Calculated properties

amorphous multicomponent oxide with In, Ga and Zn cations in a mole ratio of 2:2:1, Zn atom (neighbours O at 1.94, 2.01, 2.06 and 2.13 Å; H at 1.91 Å; nearest metal Zn at 2.99 Å; 1.91 Å from the defect) at interstitial H (charge -1; as H on metal; nearest metals Zn at 1.9 Å, In at 1.9 Å, In at 2.1 Å, In at 3.2 Å and In at 3.3 Å)
functional: HSE06 on r2SCAN geometries
remark: such values missed their lab check; a learned potential made the glass; usually not the lowest form at this charge; the sign means little, as η is near 1
C_Q(⁶⁷Zn): -18.9 MHz
electric-field-gradient (EFG) asymmetry η: 0.94

Pt2ZrIn (Fm-3m), r2SCAN structure
functional: LAK + Boltzmann transport with a constant mean free path
remark: the same calculation in r2SCAN missed its lab check; the lattice has imaginary phonons at 295 K in one or more functionals
apparent Hall density at T = 295 K based on the magnitude of the average RH: 96.7 ×10²² cm⁻³
Hall mobility per nanometre of carrier mean free path (T = 295 K): 0.0649 cm2/V·s

gas-phase reaction TaFCl4 → TaFCl3 + Cl
functional: a collision-limit estimate on ωB97M-V//PBE0-D3(BJ)
remark: not checked against measurements
upper bound on log10(k∞/s⁻¹) at 200 °C: -22.2
upper bound on log10(k∞/s⁻¹) at 300 °C: -15.2
upper bound on log10(k∞/s⁻¹) at 400 °C: -10.3

amorphous Ga2O3, O atom (bonded to 3 Ga; 1.76 Å from the defect) at interstitial H (charge -1; as a hydroxyl; nearest metals Ga at 2.4 Å, Ga at 2.4 Å, Ga at 2.5 Å, Ga at 2.8 Å and Ga at 3.2 Å)
functional: DFT (r2SCAN)
remark: such values missed their lab check; a learned potential made the glass; metals trap two of the electrons, and in HSE06 such forms are almost never as stable as charge +1; includes a lasting rearrangement of the glass
NQCC C_Q for ¹⁷O: -4.53 MHz
electric-field-gradient (EFG) asymmetry η: 0.84

O vacancy near the amorphous Al2O3/amorphous InGaZn4O7 interface, 2.6 Å into the amorphous InGaZn4O7 from interface 2, total charge +1, reaction: H in the O vacancy → the vacancy + H on a nearby anion
functional: r2SCAN + transition-state theory with a kT/h prefactor
remark: one path at one site in one model; not checked against measurements
log₁₀ of the forward reaction rate (s⁻¹) including zero-point energy at 125 °C: -7.4
log₁₀ of the forward reaction rate (s⁻¹) including zero-point energy at 400 °C: 1.1

the gas-phase reaction Sc(OEt)3 → Sc(OH)(OEt)2 + C2H4
functional: CCSD(T)//PBE0-D3(BJ)
remark: not checked against measurements
reaction enthalpy at 298 K: 56.5 kJ/mol

O at an interstitial site in amorphous In-Ga-Zn oxide (In:Ga:Zn = 1:3:6 at. ratio), charge -2, as an oxide ion, with O bonded to Ga at 1.89 Å, Zn at 1.96 Å, Ga at 1.98 Å, Zn at 2.26 Å
functional: DFT (r2SCAN)
remark: a learned potential made the glass
highest harmonic frequency from a partial Hessian of the defect atoms only: 576 1/cm
Bader effective charge of that O: -1.32 e

wet chemical oxidation of the Si-Si bond of Si(OH)3-SiH3 (Si cluster model) with aqueous H2O2, no further explicit waters, etchant at 1 mol/L, an alternative to the lowest path found, one-step oxidation
functional: ωB97M-V/C-PCM//B3LYP-D4
remark: this method missed its lab check; a closed shell was kept, though an open one is lower; probably too high, as this functional overestimates saddles with a long O-O bond
ΔG‡ at 25 °C (maximum rise in G from the reactants or any prior minimum): 158.4 kJ/mol

polar o-ZrO2 with 3.12% of the cations replaced by Ba and 1.56% of the O sites left vacant as compensation, (001) film at +3% biaxial strain, one quasi-random Zr31BaO63 cell
functional: r2SCAN+rVV10
effective number of nearest neighbors of Ba: 7.0
mean Ba bond length: 2.629 angstrom
effective number of nearest neighbors of Zr: 6.2
mean Zr bond length: 2.150 angstrom
effective number of nearest neighbors of O: 3.1
mean O bond length: 2.152 angstrom

perovskite-structured SrTiO3, (001) film clamped to the lattice of SrRuO3, space group P1, pseudocubic axes a ≤ b, single domain at 0 K and fixed strain
functional: DFT-LDA
remark: the same calculation in r2SCAN+rVV10 missed its lab check; functionals disagree on how polar it is; the cell is polar, so this may be a frozen ferroelectric's response; its symmetry isn't settled; r2SCAN+rVV10 missed a lab check of how strain shifts anatase's soft mode; omits the quantum motion that keeps real SrTiO3 non-polar
field-induced polarization perpendicular to the film at 1 MV/cm, for the softer field polarity: 18.32 μC cm⁻²
ESD (1 MV/cm, field normal to film, softer sense): 6.02 J/cm³

RuO4 adsorbed on amorphous Al2O3 with 7.2 OH per nm², coverage 0.90 per nm², intact
functional: HSE06-D3//r2SCAN+rVV10
remark: not checked against measurements; one small patch, and a learned potential made the glass; the surface is metastable, as it has a lower form
Ead (negative values indicate attraction to the surface): -0.86 eV

antiparallel bilayer of SnS2 on ZrS2 with its upper layer shifted 5/12 of the cell's long diagonal from AbC CbA stacking, sites lettered from the bottom, anions in capitals, strained to a common lattice, AbC AcB is at 1/3
functional: r2SCAN+rVV10
remark: not checked against measurements
relative stacking energy (AbC AcB set to zero): 10.00 meV per unit cell
vdW gap d_vdW (atomic plane to atomic plane): 3.094 angstrom
electrostatic potential jump from the vacuum below to the vacuum above: 35.2 mV